LiFeAl$_{3}$As$_{4}$ (R3m, #160) was studied in DFT-r2SCAN, where its incompressibility equals 69 GPa.
W$_{2}$MnCoB$_{2}$ (Pmn2$_{1}$, #31) was studied in DFT-r2SCAN, where its incompressibility equals 312 GPa.
Within r2SCAN+U, Nb$_{3}$MoO$_{8}$ (Cm, #8) is found to have an incompressibility of 166 GPa.
V$_{9}$InSn$_{2}$ (P$\bar{3}$c1, #165) was studied in DFT-PBEsol, where its incompressibility equals 172 GPa.
Within DFT-r2SCAN, V3Mn2C2 (I4/mmm) is found to have an incompressibility of 171 GPa.
In the lab, ZrO2 (phase not stated) shows a bulk modulus of 212 GPa. polar orthorhombic ZrO$_{2}$ was studied in DFT-r2SCAN, where its incompressibility equals 205 GPa.
Within DFT-r2SCAN, Nb$_{2}$Mo$_{2}$C$_{3}$ (C2/m, #12) is found to have an incompressibility of 228 GPa.
Within DFT-r2SCAN, Fe$_{13}$Sn$_{3}$ (Pm$\bar{3}$m, #221) is found to have an incompressibility of 142 GPa.